Simulation summary

At the LDA level, monoclinic TlH2N (No. 11) shows a theoretical band-gap energy of 0.61 eV.
At the HSE06 level, rhombohedral Pb3Ge5 (No. 160) (using the Sn3Ge5 cell parameters) shows a theoretical band-gap energy of 0.00 eV.